Simulation summary

Task: estimate the r²SCAN with HSE06 band edges result for Ru$_2$Si on a Si(001) substrate, with Li segregation (remark: this method failed its lab check).
Answer: Φ$_{Bn}$ 0.68 eV and Φ$_{Bp}$ 0.44 eV

Task: estimate the r²SCAN+rVV10 result for a film of VH$_2$(111) on Sr$_2$Sn(100) (remark: this method failed a lab check: work of separation).
Answer: W$_{sep}$ 0.78 J/m2